{"compound": "PdPt14Ge", "space_group": "Cmmm", "method": "DFT (r2SCAN)", "Re εr at 633 nm wavelength": -20, "ε″(633 nm)": 19}
{"compound": "Pt9In2Sb", "space_group": "P4/mmm", "method": "DFT (r2SCAN)", "Re εr at 633 nm wavelength": 5.3, "ε″(633 nm)": 45}
{"compound": "ordered Y2ZnIn0.5Al0.5", "space_group": "R-3m", "method": "DFT (r2SCAN)", "Re εr at 633 nm wavelength": 2.9, "ε″(633 nm)": 24}
{"compound": "Ca2NiPdSn4", "space_group": "Amm2", "method": "DFT (r2SCAN)", "Re εr at 633 nm wavelength": 1.0, "ε″(633 nm)": 19}
{"compound": "TaRu3", "space_group": "R-3m", "method": "DFT (r2SCAN)", "Re εr at 633 nm wavelength": -2.4, "ε″(633 nm)": 32}
{"compound": "ZrAuGaSn", "space_group": "Pmmm", "method": "DFT (r2SCAN)", "Re εr at 633 nm wavelength": 5.4, "ε″(633 nm)": 23}
{"compound": "TiNiAs", "space_group": "Pnma", "method": "DFT (r2SCAN)", "Re εr at 633 nm wavelength": 5.2, "ε″(633 nm)": 23}
{"compound": "Sn4P3", "space_group": "R-3m", "method": "DFT (r2SCAN)", "Re εr at 633 nm wavelength": -13, "ε″(633 nm)": 54}
{"compound": "Yb4As3", "space_group": "I-43d", "method": "DFT (r2SCAN)", "Re εr at 633 nm wavelength": 4.8, "ε″(633 nm)": 7.4}
{"compound": "BaZn2AlSn", "space_group": "I4mm", "method": "DFT (r2SCAN)", "Re εr at 633 nm wavelength": 6.4, "ε″(633 nm)": 22}
{"compound": "BaPdSn", "space_group": "P21/c", "method": "DFT (r2SCAN)", "Re εr at 633 nm wavelength": -2.5, "ε″(633 nm)": 13}
{"compound": "Ni5SiBi", "space_group": "P4/mmm", "method": "DFT (r2SCAN)", "Re εr at 633 nm wavelength": -7.1, "ε″(633 nm)": 17}
{"compound": "BaAuGe2", "space_group": "Cmcm", "method": "DFT (r2SCAN)", "Re εr at 633 nm wavelength": 0.36, "ε″(633 nm)": 13}
{"compound": "Mg5TaPt6", "space_group": "Cmmm", "method": "DFT (r2SCAN)", "Re εr at 633 nm wavelength": -5.7, "ε″(633 nm)": 25}
{"compound": "CaGaAl", "space_group": "C2/m", "method": "DFT (r2SCAN)", "Re εr at 633 nm wavelength": 7.2, "ε″(633 nm)": 29}
{"compound": "ErPt", "space_group": "Pnma", "method": "DFT (r2SCAN)", "Re εr at 633 nm wavelength": 0.75, "ε″(633 nm)": 13}